At the RPBE on r2SCAN geometries level, substitutional Bi on the Ir site in amorphous Ir$_{45}$Ta$_{55}$ (mean over sites) (remark: not checked against measurements; a learned potential made the glass; only 2 sites gave a value) shows a substitution energy relative to bulk Bi and bulk Ir of 3.08 eV.
According to r2SCAN-D4/SMD//B3LYP-D4, the aqueous cleavage of the Si-C bond of Si(OH)3-CH2SiH3 (a cluster model of SiC or SiCO) by HF (3 further explicit waters, etchant at 1 mol/L, a second alternative to the lowest path found, direct path with no adduct) (remark: this method missed its lab check) has a free energy of activation ΔG_act (25 °C, max. rise from reactants or any prior minimum) of 151.0 kJ mol⁻¹.